First-principles data

With DFT (r2SCAN), we obtain for Ir2SrBaGe6 (space group Amm2, orthorhombic) a DOS within ~0.2 eV of EF of 0.366 states/eV per atom. Calculations on WMoRuCu (space group Pmm2) with DFT (LDA) yield a DOS within ~0.2 eV of EF of 0.736 states/eV per atom and a mean carrier speed at the Fermi energy of 3.985 10⁵ m/s. Calculations on HfRuRhAl (space group F-43m) with HLE17 yield a DOS within ~0.2 eV of EF of 0.115 states/eV per atom. With HSE03, we obtain for Zn2Cd2MgSr (space group P-3m1, trigonal) a DOS within ~0.2 eV of EF of 0.408 states/eV per atom. With HISS, we obtain for NiVTi2 (space group P4/mmm, tetragonal) a DOS within ~0.2 eV of EF of 0.775 states/eV per atom and a mean carrier speed at the Fermi energy of 4.341 10⁵ m/s. With optB88-vdW, we obtain for YLaRu2Sn2 (space group P4mm) a DOS within ~0.2 eV of EF of 0.742 states/eV per atom. Calculations on Pt3Se4Te2 (space group P3m1, trigonal) (under 2 GPa pressure) with rVV10 yield a DOS within ~0.2 eV of EF of 0.349 states/eV per atom. Calculations on Mo2Nb (space group P4/nmm, tetragonal) with HISS yield a DOS within ~0.2 eV of EF of 0.340 states/eV per atom. Calculations on InPd6Hf (space group P4/mmm, tetragonal) with DFT (LDA) yield a DOS within ~0.2 eV of EF of 0.366 states/eV per atom. With HSE06+D3(BJ), we obtain for PtTaSe3Te (space group Cm, monoclinic) ((100) in-plane biaxial strain of -3.6%, no out-of-plane cell relaxation) a DOS within ~0.2 eV of EF of 0.398 states/eV per atom, a strain energy of 34.33 meV/atom and a ⟨σ∥⟩ (tension positive) of -7.582 GPa. Calculations on GaLa4Mg (space group P4/mmm, tetragonal) with DFT (PBEsol) (remark: doubtful) yield a DOS within ~0.2 eV of EF of 1.326 states/eV per atom. With GAM, we obtain for AgPd5S (space group P4/mmm, tetragonal) (remark: doubtful) a DOS within ~0.2 eV of EF of 0.553 states/eV per atom. With DFT (r2SCAN), we obtain for RuW4Ta2 (space group R-3m, rhombohedral) a DOS within ~0.2 eV of EF of 0.514 states/eV per atom. With r2SCAN+rVV10, we obtain for Ga3Zn2Sr (space group P6/mmm, hexagonal) a DOS within ~0.2 eV of EF of 0.319 states/eV per atom. With DFT (r2SCAN), we obtain for CuHfSc2 (space group P4/mmm, tetragonal) a DOS within ~0.2 eV of EF of 1.021 states/eV per atom and a mean carrier speed at the Fermi energy of 2.797 10⁵ m/s. With DFT (PBEsol), we obtain for ZnY4Ge3 (space group P4/mmm, tetragonal) a DOS within ~0.2 eV of EF of 0.750 states/eV per atom, an arithmetic mean of the Voigt and Reuss shear moduli of 26.64 GPa, an E_Hill of 71.31 GPa, an elastic stiffness constant C11 of 106.6 GPa, an elastic stiffness constant C12 of 42.94 GPa and an elastic stiffness constant C13 of 64.19 GPa. Calculations on Ga3Rh (space group Pm-3m, cubic) with DFT (PBEsol) yield a DOS within ~0.2 eV of EF of 0.565 states/eV per atom. Calculations on AgTiB (space group Cmcm, orthorhombic) ((100) biaxial strain, ε = -2.4%) with BLYP yield a DOS within ~0.2 eV of EF of 0.378 states/eV per atom. Calculations on SnSi7 (space group P3m1, trigonal) with WC yield a DOS within ~0.2 eV of EF of 0.100 states/eV per atom. With DFT (r2SCAN), we obtain for MgY5 (space group P-6m2, hexagonal) a DOS within ~0.2 eV of EF of 1.743 states/eV per atom, a polarization-averaged intraband plasma energy of 2.446 eV, an intraband plasma energy for polarisation parallel to the basal plane of 2.557 eV, a c-axis unscreened plasma energy of 2.208 eV, a ρ0λ averaged over transport directions of 17.71 10⁻¹⁶ Ω m² and an in-plane ρλ product of 16.30 10⁻¹⁶ Ω m². With DFT (LDA), we obtain for Sn2CaSb (space group P4/mmm, tetragonal) ((001) biaxial strain, ε = -1.5%) a DOS within ~0.2 eV of EF of 0.473 states/eV per atom and a ⟨σ∥⟩ (tension positive) of -1.435 GPa. With DFT (r2SCAN), we obtain for ScHf2N (space group P63/mmc, hexagonal) (in the Hf2InN lattice) a DOS within ~0.2 eV of EF of 0.712 states/eV per atom. Calculations on TaHf2Se4Te2 (space group C2/m, monoclinic) with HSE06+D3(BJ) (remark: doubtful) yield a DOS within ~0.2 eV of EF of 0.247 states/eV per atom. Calculations on Al2InFe (space group I4/mmm, tetragonal) with DFT (PBEsol) yield a DOS within ~0.2 eV of EF of 0.673 states/eV per atom, a mean carrier speed at the Fermi energy of 2.862 10⁵ m/s, a DOS spin polarization near EF of -36.92 %, an arithmetic mean of the Voigt and Reuss shear moduli of 39.37 GPa, an E_Hill of 106.4 GPa and an elastic stiffness constant C11 of 159.3 GPa. With WC, we obtain for TiGe3 (space group I4/mmm) (on the lattice of TiGa3) a DOS within ~0.2 eV of EF of 0.570 states/eV per atom and a mean carrier speed at the Fermi energy of 4.591 10⁵ m/s. Calculations on Rh4TiZn3 (space group P4/mmm, tetragonal) (in the Al3TiRh4 lattice) with DFT (PBEsol) yield a DOS within ~0.2 eV of EF of 0.367 states/eV per atom. Calculations on AlFe2Zr2 (space group Immm, orthorhombic) (under uniaxial strain of +1.5% in the [100] direction) with v2-sregTM yield a DOS within ~0.2 eV of EF of 0.698 states/eV per atom. Calculations on Pt2AuCu5 (space group I4/mmm) with vdW-DF-cx yield a DOS within ~0.2 eV of EF of 0.353 states/eV per atom. With HSE03+SOC, we obtain for Ni2AgGa (space group I4/mmm) a DOS within ~0.2 eV of EF of 0.269 states/eV per atom and a mean carrier speed at the Fermi energy of 8.927 10⁵ m/s. With hybrid DFT (HSE06), we obtain for YLaGeSe (space group R3m, rhombohedral) a DOS within ~0.2 eV of EF of 0.131 states/eV per atom. With BEEF-vdW, we obtain for Ti2PtN (space group R-3m) a DOS within ~0.2 eV of EF of 0.610 states/eV per atom, a mean carrier speed at the Fermi energy of 3.270 10⁵ m/s, a polarization-averaged intraband plasma energy of 4.003 eV, an intraband plasma energy for polarisation parallel to the basal plane of 4.670 eV, a ρ0λ averaged over transport directions of 12.47 10⁻¹⁶ Ω m² and an in-plane ρλ product of 9.241 10⁻¹⁶ Ω m². Calculations on CrNi2 (space group Cmcm) with DFT (PBEsol) yield a DOS within ~0.2 eV of EF of 0.792 states/eV per atom.